Simulation summary

| compound | symmetry | case | functional | remark | average electron effective mass [m_e] |
|---|---|---|---|---|---|
| Li₂NbO₆Ta | R3, #146 | periodic 1/1 multilayer | DFT (PBE) | doubtful | 1.24 |
| CdMgSe₄Zn₂ | P3m1, #156 | - | revPBE | - | 0.11 |